| Compound | Space group | Method | Remark | Result |
|---|---|---|---|---|
| tetragonal ordered Hf1.5Ti0.5CN | #99 | DFT (PBE) | - | lattice constant a 3.214 Å; lattice constant c 9.046 Å; density 11.29 g/cm³; mean distance to the nearest neighbour 2.200 Å |
| monoclinic Ta4NbCr3C4 | #6 | MACE-MPA-0 (machine-learned potential) | without LO-TO splitting | top optical phonon 638 cm-1 |